* O at an interstitial site in amorphous Ga-Zn oxide (Ga:Zn = 2:1 at. ratio): HSE06 (relaxed in HSE06) (remark: a learned potential made the glass; not checked against measurements, and a related check on crystals missed) std. dev. over sites of the effective correlation energy U 0.44 eV